Task: estimate the PBEsol result for the neutral Rb self-interstitial (Rb_i) in Rb4AuBr3 (Cmmm, #65) (simulation box of 32 atoms).
Answer: total spin moment per cell 1 μB and maximum site-projected spin moment 0.038 μB

Q: What does BEEF-vdW give for a substitutional Ge atom (Ge_Fe) in fcc elemental iron (Fm-3m, #225) (1 of 27 replaced) (remark: doubtful)?
A: The total spin moment per cell is 66.1 μB.

Task: estimate the PBEsol result for Sn-site Bi (Bi_Sn) (6-fold site) in a sheet of ditin trioxide (1 of 12 replaced).
Answer: total spin moment per cell 1 μB and maximum site-projected spin moment 0.121 μB

Q: What does r2SCAN+rVV10 give for Bi-site Zn (Zn_Bi) in eulytine (bismuth orthosilicate) (1 of 8 replaced)?
A: The total spin moment per cell is 1 μB and the maximum site-projected spin moment is 0.053 μB.

Task: estimate the PBEsol0 result for a neutral Ti vacancy in TiMnIrGe (F-43m) (32-atom cell) (remark: doubtful).
Answer: total spin moment per cell 4 μB and maximum site-projected spin moment 1.599 μB

Q: What does PBEsol give for a neutral Ga monovacancy (V_Ga) (site 1 of 2) in Ga2AlN3 (Cc, #9) (simulation box of 36 atoms)?
A: The total spin moment per cell is 3 μB and the maximum site-projected spin moment is 0.518 μB.

Task: estimate the HSE06 result for a neutral Se monovacancy (V_Se) in AgMnSe2 (P-3m1, #164) (simulation box of 36 atoms).
Answer: total spin moment per cell 37.75 μB and maximum site-projected spin moment 4.461 μB

Q: What does PBEsol give for Ti-site Ir (Ir_Ti) in ilmenite-type zinc metatitanate (R-3, #148) (x_Ir = 12.5%)?
A: The total spin moment per cell is 1 μB and the maximum site-projected spin moment is 0.458 μB.

Task: estimate the r²SCAN result for Ti-site Ir (Ir_Ti) in LiNbO3-type magnesium metatitanate (R3c, #161) (x_Ir = 12.5%).
Answer: total spin moment per cell 1 μB and maximum site-projected spin moment 0.544 μB

Q: What does PBEsol give for Fe-site P (P_Fe) in rhombohedral BFO (R3c, #161) (1 of 6 replaced) (remark: doubtful: the moment doesn't fit the electron count, so bands are partly filled on this k-mesh)?
A: The total spin moment per cell is 3.604 μB and the maximum site-projected spin moment is 3.524 μB.

Task: estimate the r2SCAN+D4 result for Hg-site Cu (Cu_Hg) in mercury oxide (C2/c, #15) (1 of 18 replaced).
Answer: total spin moment per cell 1 μB and maximum site-projected spin moment 0.622 μB

Q: What does SCAN+rVV10 give for Ge substituting for As in BaTa2As2O11 (R-3m) (25% Ge)?
A: The total spin moment per cell is 1 μB.

Task: estimate the WC result for Bi-site Cr (Cr_Bi) in mullite-type Bi2Al4O9 (1 of 4 replaced).
Answer: total spin moment per cell 3 μB and maximum site-projected spin moment 2.630 μB

Task: estimate the PBEsol+SOC result for Mn substituting for Y in Y2C3N6 (C2/m) (25% Mn).
Answer: total spin moment per cell 3.999 μB, maximum site-projected spin moment 3.767 μB and maximum absolute site-resolved orbital moment m_orb 0.015 μB

Task: estimate the PBEsol result for Cd-site Ag (Ag_Cd) (site 3 of 3) in ordered Cd0.375Hg0.5Zn0.125S (Pm, #6) (1 of 6 replaced) (remark: doubtful).
Answer: total spin moment per cell 0.247 μB and maximum site-projected spin moment 0.032 μB

Q: What does PBEsol+SOC give for Ir-site Mn (Mn_Ir) in Mg4IrPtSn2 (P-6m2, #187) (1 of 4 replaced) (remark: doubtful)?
A: The total spin moment per cell is 2.339 μB.